First-principles data

* cubic antiperovskite Rb3OBr: GLLB-SC mh* (harmonic average over directions) 1.559 mₑ
* tetragonal yttrium oxytelluride [I4/mmm]: DD-RSH-CAM calculated minimum direct band gap 3.292 eV
* tetragonal CaAuZn2Pb [I4mm]: HSE12s calculated E_gap 0.00 eV
* rhombohedral V4Mo [R-3m]: HSE density of states N(E) averaged over approximately EF ± 0.2 eV 1.004 states/eV per atom
* Zr2Si [I4/mcm]: DFT-LDA density of states N(E) averaged over approximately EF ± 0.2 eV 0.547 states/eV per atom
* MgCd3S2Te2 [Fmm2]: GGA-PBEsol electron band mass 0.11 mₑ
* rhombohedral lanthanum iron oxide, -1.2% biaxial strain in the (0001) plane: MACE-MPA-0 (machine-learned potential) elastic strain energy 3.982 meV atom⁻¹, avg. in-plane stress (+ = tension) -4.259 GPa
* rhombohedral MgSn2 [R32]: r2SCAN+rVV10 (remark: doubtful: it includes the strain energy of another functional's geometry) E_f 0.04 eV per atom
* tetragonal LaCuGe3 [I4mm]: BEEF-vdW density of states N(E) averaged over approximately EF ± 0.2 eV 0.365 states/eV per atom
* rhombohedral ordered IrPTe0.75S0.25 [R3], +1.5% biaxial strain in the (0001) plane: GGA-PBEsol elastic strain energy 7.069 meV atom⁻¹, avg. in-plane stress (+ = tension) 4.212 GPa
* tetragonal Ti2PtAg [P4/mmm]: MACE-MPA-0 (machine-learned potential) G_Hill 36.30 GPa, E_Hill 100.7 GPa, c11 173.3 GPa, c12 121.9 GPa, c13 143.8 GPa, c33 197.5 GPa
* monoclinic FrCs2K3Br6 [C2/m]: GGA-PBEsol mh* (harmonic average over directions) 1.376 mₑ, G_Hill 6.54 GPa, E_Hill 16.89 GPa, highest Gamma-point phonon wavenumber of the calculated cell 115.7 cm⁻¹, mixing enthalpy with respect to R-3m FrKBr2 and R-3m CsKBr2 0.360 meV atom⁻¹, polycrystalline Poisson's ratio ν (Hill average) 0.292
* tetragonal Ba3CdN2O [P4/mmm]: GGA-PBEsol E_f -1.00 eV per atom
* tetragonal Al3Si2N3O4 [I-4m2]: r²SCAN calculated density 3.815 g/cm³, average nearest-neighbor distance 1.817 angstrom, unit-cell parameter a 3.518 angstrom, c-axis lattice parameter 17.10 angstrom, avg. 1NN shell distance (Al site) 2.399 angstrom
* triclinic ordered In0.25Ga0.5Al0.25Sb0.75As0.25 [P1]: AM05 (remark: doubtful: it includes the strain energy of another functional's geometry) mixing enthalpy with respect to Cm In3AlSb3As and Cm Ga3AlSb3As 5.084 meV atom⁻¹
* cubic ordered Cd0.75Zn0.25Se [P-43m], at 10 GPa: GGA-PBEsol birefringence Δn (ne − no) 0.000, frequency of the lowest Γ-point optical mode (negative values denote imaginary frequencies) -25.09 cm⁻¹